First-principles data

Within r²SCAN, BaB4O7 (barium tetraborate) in Pmn21 is found to have a formation energy from the elements of -2.81 eV atom⁻¹. cubic B7Cr3IO13 boracite was studied in r2SCAN+U, where its formation energy from the elements equals -2.43 eV atom⁻¹.